Calculated properties

[transition-state theory on HSE06-D3(BJ)//r²SCAN+rVV10] (001)-oriented monoclinic HfO2 with an aminated surface of 3.8 NH2 bridges and 3.8 OH bridges per nm², HfCl4 adsorbed on a full inhibitor layer of aniline (bound by aniline + NH2* → C6H6N* + NH3; 3.8 per nm²), less one molecule per cell,, A = 1.06 nm² per cell (remark: not checked against measurements; the slab has a lower form; with estimated vibrations): Arrhenius parameter E_a of molecular desorption at 250 °C = 2.25 eV, log10 k_des (k_des in s⁻¹) for desorption of the intact molecule at 150 °C = -8.5, log10 k_des (k_des in s⁻¹) for desorption of the intact molecule at 250 °C = -3.4, log10 k_des (k_des in s⁻¹) for desorption of the intact molecule at 350 °C = 0.1